DFT results

With transition-state theory on r²SCAN+rVV10, we obtain for (diisopropylamino)silane adsorbed on a full inhibitor layer of butanethiol (bound by BuSH → C4H9S* + ½ H2; 5.7 per nm²), less one molecule per cell, on clean Ru(0001) (surface cell area 1.57 nm², p = 10 Pa) (remark: not checked against measurements; with estimated vibrations) a log10 of the equilibrium fractional coverage by the intact molecule at 250 °C, ignoring reactions of -9.3.
Calculations on (dimethylamino)trimethylsilane adsorbed on TiN(111) slab with F adatoms filling all the positions that would continue the N sublattice (surface cell area 0.93 nm², p = 10 Pa) with transition-state theory on r²SCAN+rVV10 (remark: not checked against measurements) yield a log10 of the equilibrium fractional coverage by the intact molecule at 250 °C, ignoring reactions of -8.5.
With transition-state theory on HSE06-D3(BJ)//r²SCAN+rVV10, we obtain for bis(acetylacetonato)dicarbonylruthenium adsorbed on amorphous SiO₂ film surface with an areal OH density of 4.1/nm² (surface cell area 1.45 nm², p = 10 Pa) (remark: not checked against measurements; one patch of a glass that a learned potential made; the slab has a lower form) a log10 of the equilibrium fractional coverage by the intact molecule at 250 °C, ignoring reactions of -4.0.
Calculations on MoCl5 adsorbed on a full inhibitor layer of 1,3-dimethylimidazol-2-ylidene (bound by IMe → C5H7N2* + ½ H2; 3.4 per nm²) on clean W(110) (surface cell area 1.48 nm², p = 10 Pa) with transition-state theory on rev-vdW-DF2//r²SCAN+rVV10 (remark: not checked against measurements; with estimated vibrations) yield a log10 of the equilibrium fractional coverage by the intact molecule at 400 °C, ignoring reactions of 0.0.
With transition-state theory on HSE06-D3(BJ)//r²SCAN+rVV10, we obtain for HfCl4 adsorbed on a full inhibitor layer of acetylacetone (enol) (bound by Hacac + OH* → C5H7O2* + H2O; 3.1 per nm²) on amorphous Ta₂O₅ film surface with an areal OH density of 4.7/nm² (surface cell area 1.27 nm², p = 10 Pa) (remark: not checked against measurements; one patch of a glass that a learned potential made; the slab has a lower form; with estimated vibrations) a log10 of the equilibrium fractional coverage by the intact molecule at 250 °C, ignoring reactions of 0.0.
Calculations on bis(ethylcyclopentadienyl)ruthenium adsorbed on a full inhibitor layer of butanal (bound by butanal → C4H7O* + ½ H2; 5.9 per nm²), less one molecule per cell, on clean Mo(110) (surface cell area 1.54 nm², p = 10 Pa) with transition-state theory on r²SCAN+rVV10 (remark: not checked against measurements; with estimated vibrations) yield a log10 of the equilibrium fractional coverage by the intact molecule at 250 °C, ignoring reactions of -8.4.
With transition-state theory on optB88-vdW//r²SCAN+rVV10, we obtain for tricarbonyl(trimethylenemethane)ruthenium adsorbed on a full inhibitor layer of pyridine (bound by pyridine → C5H4N* + H*; 3.8 per nm²) on bare C54-phase TiSi₂(001) (surface cell area 1.57 nm², p = 10 Pa) (remark: not checked against measurements; the slab has a lower form; with estimated vibrations) a log10 of the equilibrium fractional coverage by the intact molecule at 250 °C, ignoring reactions of -6.6.
Calculations on tetrakis(dimethylamido)hafnium adsorbed on a full inhibitor layer of ethanol (bound by EtOH + OH* → C2H5O* + H2O; 5.9 per nm²), less one molecule per cell, on amorphous HfO₂ film surface with an areal OH density of 6.7/nm² (surface cell area 1.19 nm², p = 10 Pa) with transition-state theory on rev-vdW-DF2//r²SCAN+rVV10 (remark: not checked against measurements; one patch of a glass that a learned potential made; with estimated vibrations) yield a log10 of the equilibrium fractional coverage by the intact molecule at 250 °C, ignoring reactions of -9.4.
With transition-state theory on HSE06-D3(BJ)//r²SCAN+rVV10, we obtain for H2O adsorbed on a full inhibitor layer of acetylacetone (enol) (bound by Hacac + OH* → C5H7O2* + H2O; 2.0 per nm²) on amorphous TiO₂ film surface with an areal OH density of 4.1/nm² (surface cell area 1.46 nm², p = 10 Pa) (remark: r2SCAN+rVV10 missed its lab check on layers' densities and losses; one patch of a glass that a learned potential made) a log10 of the equilibrium fractional coverage by the intact molecule at 250 °C, ignoring reactions of -5.7.
Calculations on dicarbonyl(cyclopentadienyl)(ethyl)ruthenium adsorbed on a full inhibitor layer of acetylacetone (enol) (bound by Hacac + NH2* → C5H7O2* + NH3; 3.4 per nm²), less one molecule per cell, on NH₂/NH-terminated amorphous Si₃N₄ (4.3 NH₂/nm², 4.3 NH/nm²) (surface cell area 1.16 nm², p = 10 Pa) with transition-state theory on rev-vdW-DF2//r²SCAN+rVV10 (remark: not checked against measurements; one patch of a glass that a learned potential made; the slab has a lower form; with estimated vibrations) yield a log10 of the equilibrium fractional coverage by the intact molecule at 250 °C, ignoring reactions of -7.3.
With transition-state theory on rev-vdW-DF2//r²SCAN+rVV10, we obtain for bis(ethylcyclopentadienyl)ruthenium adsorbed on a full inhibitor layer of aniline (bound by aniline → C6H6N* + ½ H2; 5.4 per nm²), less one molecule per cell, on clean Cu(111) (surface cell area 1.48 nm², p = 10 Pa) (remark: not checked against measurements; with estimated vibrations) a log10 of the equilibrium fractional coverage by the intact molecule at 250 °C, ignoring reactions of -9.3.
With transition-state theory on optB88-vdW//r²SCAN+rVV10, we obtain for H2 adsorbed on clean TiC(100) surface (surface cell area 1.21 nm², p = 10 Pa) (remark: not checked against measurements) a log10 of the equilibrium fractional coverage by the intact molecule at 250 °C, ignoring reactions of -8.6.